| Compound | System | Theory | Calculated minimum vertical band gap [eV] | measured |
|---|---|---|---|---|
| tiemannite (mercury(II) selenide) | (110) facet, d_slab = 8.7 Å | LDA | 0.596 | bulk HgSe (F-43m): band gap 0.0 eV (zero-gap material) |